* CdCN2 (R-3m): r2SCAN (remark: without LO-TO splitting) top optical phonon 2041 cm-1
* MoFeSi (F-43m), at 600 K: r2SCAN lattice thermal conductivity 19 W/(m K), isotopically pure lattice thermal conductivity 20 W/(m K), lattice thermal conductivity in 100 nm grains 13 W/(m K), lattice thermal diffusivity 6.7 mm²/s, isochoric heat capacity 2.87 MJ/(m³ K), heat capacity weighted anharmonic linewidth percent of frequency 0.77
* K2Cd(SeO3)2 (R-3m), electrons: HSE06 with spin–orbit coupling highest power factor over relaxation time (with a coefficient of at least 100 microvolt per K, 300 K) 3.5 ×10¹⁰ W/(m K² s)
* MgS3Zn2 (Cmc2_1): r2SCAN (remark: signs depend on the cell's orientation) piezoelectric strain coefficient (d15) 6.3 pC/N, piezoelectric strain coefficient (d24) 5.4 pC/N, piezoelectric strain coefficient (d31) 2.3 pC/N, piezoelectric strain coefficient (d32) 2.4 pC/N, piezoelectric strain coefficient (d33) -4.5 pC/N